r2SCAN+rVV10 predicts that the monoclinic Nb6C5 (11-1)/tetragonal hafnium oxide (101) interface has a smallest cross-interface atomic separation of 2.07 Å and an interface dipole potential of -0.28 eV.
r2SCAN+rVV10 predicts that I41/amd Mo2N(001) on Fm-3m CoO(100) has a smallest cross-interface atomic separation of 2.09 Å and an interface dipole potential of 0.55 eV.
r2SCAN+rVV10 gives P4/nmm HfSiS(001) on Ia-3 Sc2O3(100) a smallest cross-interface atomic separation of 2.01 Å and an interface dipole potential of 0.70 eV.
r2SCAN+rVV10 predicts that P4/mmm PdHg(101) on C2/c ZrMo2O8(20-1) has a smallest cross-interface atomic separation of 2.25 Å and an interface dipole potential of -0.75 eV.